First-principles data

Ba4PtAg (#12) by BEEF-vdW → E_f -0.45 eV atom⁻¹